Calculated properties

S1 Se1 Te4 Zn6 in I222, -2.4% biaxial strain in the (010) plane, other dimensions held by RS-DDH → computed smallest direct gap 1.193 eV
Cs2KInBr4 in P2/m, at 4.5 GPa by HSE06 → computed smallest direct gap 3.635 eV
B2 Ga1 Lu1 O6 in R-3 by PBEsol+D3 → computed smallest direct gap 4.986 eV
Ag1 F5 Ga1 Rb1 in Pmmm, on the lattice of RbKGaF5 by DD-RSH-CAM → computed smallest direct gap 9.553 eV